DFT results

- C2H5OH on the adsorbate-free NiO(100) surface, undissociated, 0.73 molecules/nm²: r2SCAN+rVV10 (remark: no Hubbard U) net charge of the adsorbed species by Bader partitioning 0.03 e, VL shift upon adsorption -0.34 eV, adsorbate spin magnetic moment from Hirshfeld partitioning (absolute value) 0.03 μ_B
- SiMe2(NMe2)2 adsorbed on aminated monoclinic HfO2(001), with 3.8 bridging NH2 and 3.8 bridging OH per nm², undissociated, 0.95 molecules/nm²: r2SCAN+rVV10 (remark: the surface is metastable, as it has a lower form) net charge of the adsorbed species by Bader partitioning 0.00 e, VL shift upon adsorption -0.24 eV